Calculated properties

DFT-r2SCAN run on CrB-type ThIr, (111)-oriented surface finished: surface energy = 1.25 J/m2
DFT-r2SCAN run on NbRuB (space group Pmma), (311)-oriented surface (remark: on (311), with the saddle 0.78 eV below the gas) finished: barrier to splitting gaseous H2O in r2SCAN = 0.00 eV
DFT-r2SCAN run on stannite Ag2ZnSnS4 finished: net magnetic moment = 0.00 μB/atom
DFT-r2SCAN run on NaBeSb (space group P63/mmc), (0001)-oriented surface (remark: may be polar) finished: surface energy = 0.83 J/m2